DFT results

crystal & space group & case & method & average DOS within approximately ±0.4 eV of the Fermi level [states/eV per atom] \\
\hline
ordered NbWS1.5Se2.5 & Pm & substitutional P on the Se site (P_Se) (site 1 of 5), on 1 of 10 sublattice sites & HISS & 0.285 \\